DFT results

MgCd5S4Te2 (Cm), neutral Cd vacancy (site 3 of 5), 36-atom cell | PBEsol (remark: doubtful: the moment doesn't fit the electron count, so bands are partly filled on this k-mesh) | total spin magnetic moment of the cell: 0.957 Bohr magnetons | maximum local spin moment: 0.102 Bohr magnetons
Co3Se2Sn2 (R-3m, No. 166), point defect I_Se, 1 in 8 | PBEsol (remark: doubtful: the smearing may have much effect on the result) | total spin magnetic moment of the cell: 3.898 Bohr magnetons | maximum local spin moment: 0.394 Bohr magnetons